{"formula": "GeSc2Se2Te2", "case": "sheet, +1% equibiaxial in-plane strain", "xc": "DFT-PBEsol", "DOS within ~0.2 eV of EF [states/eV per atom]": 0.284}
{"formula": "Li3Sb", "sg": "Fm-3m", "xc": "DFT-r2SCAN", "lowest Γ-point phonon frequency excluding acoustic modes (imaginary reported as negative) [cm-1]": 167.0}
{"formula": "Ge2SeS", "sg": "P4/mmm", "xc": "DFT-PBEsol", "remark": "without LO-TO splitting", "highest phonon wavenumber at q = 0 (without LO–TO splitting) [cm-1]": 129}
{"formula": "Ga2AlAs2Sb", "sg": "Cm", "case": "[001]–[010] shear strain: +1.5%", "xc": "PET-MAD-S 1.6 (machine-learned potential)", "energy relative to the unstrained structure [meV/atom]": 0.549, "shear stress τ [GPa]": 0.492}
{"formula": "Zr4Mo2CN", "sg": "P-3m1", "xc": "DFT-PBE", "calculated bandgap energy [eV]": 0.00}
{"formula": "MnFePt2Ni4", "sg": "Pmmm", "xc": "PET-OMat-S (machine-learned potential)", "volume [A^3/atom]": 12.5}
{"formula": "MgZn2SeTe2", "sg": "Cm", "xc": "DFT (LDA)", "electron effective mass [m_0]": 0.11}
{"formula": "Ca3FeCoO6", "sg": "R-3c", "xc": "PBE+U", "volume [A^3/atom]": 12.1}